α-cristobalite SiO2(101) with 4.9 single silanols per nm², F atom (bonded to Sn; accepting an H bond from O; one of 2 alike) of intact adsorbed SnF4, coverage 0.61 per nm²; r²SCAN+rVV10; F-Sn bond distance 1.93 angstrom; H-to-acceptor distance in the hydrogen bond received from oxygen 1.70 angstrom; vertical offset Δz from the highest non-H atom of the pre-adsorption surface 1.1 angstrom